Calculated properties

crystal; functional; remark; result
interface of In0.25Al0.75P with Al0.1875Ga0.8125As on a (001) GaAs substrate; HSE06 + SOC; -; "conduction band offset Ec(Al0.1875Ga0.8125As) − Ec(In0.25Al0.75P) 0.204 eV; valence band offset Ev(In0.25Al0.75P) − Ev(Al0.1875Ga0.8125As) -0.719 eV; calculated Eg(In0.25Al0.75P) 2.049 eV; calculated Eg(Al0.1875Ga0.8125As) 1.534 eV"
Ba0.5Pb0.5Zr0.25Sn0.75O3/LaLuO3 on Ba0.5Pb0.5Zr0.25Sn0.75O3(001); a dielectric-dependent hybrid + SOC; this method failed a lab check: barrier for electrons; conduction band offset Ec(LaLuO3) − Ec(Ba0.5Pb0.5Zr0.25Sn0.75O3) 2.683 eV